EAM (force field) predicts that Ti3TaCo4 in R-3m has a volume of 14.1 Å³/atom.